Computed values

T′-La2PdO4, structure optimized with r2SCAN; DFT-PBEsol (remark: it has a gap, or nearly one, in some functional, so may be no metal); ρ₀λ product along a (constant mean free path approximation) 21.7 ×10⁻¹⁶ Ω m²; resistivity–mean free path product for transport along c, constant-λ approximation 6790 ×10⁻¹⁶ Ω m²; resistivity × mean free path (constant MFP, based on direction-averaged conductivity) 32.5 ×10⁻¹⁶ Ω m²
(NH2 + H)/AlN(10-10) at full coverage (one NH2 atop each surface Al, one H atop each surface N), gain peak (mostly the C-H stretch of CH3 bonded to N; the lower in wavenumber of 2 such) in the infrared difference spectrum (after less before, reacting groups only, field normal to the surface, 20 cm-1 line width) of the step N-H* + Hf(NMe2)4 → N-Hf(NMe2)3* + HNMe2, simulation cell of 0.9 nm²; r2SCAN+rVV10 (remark: noisy force constants; the product may have lower forms); harm. freq. 2954 cm-1
TiCl4 adsorbed on bare α-MoO3(010), coverage 0.77 per nm², intact; r2SCAN+rVV10 (remark: not checked against measurements); E_ad (negative values indicate attraction to the surface) -0.38 eV
cubic boron phosphide, W incorporated on the B sublattice (W_B), q = -1; hybrid DFT (HSE06) (remark: from a small supercell, whose images affect the defect strongly); direction-independent on-site spring constant k of tungsten 34.2 eV/Å²